DFT results

VSn2S2Se4 (space group C2/m), sheet, 2 layers
functional: MS2
remark: doubtful: the cells may differ in a second way, such as a distortion that only some of them made, so their differences needn't come from the stated change
magnetic moment: 0.11 μB per atom

NbWSi4 (space group C2/m, #12)
functional: DFT-PBE
shortest distance between two atoms: 2.645 Å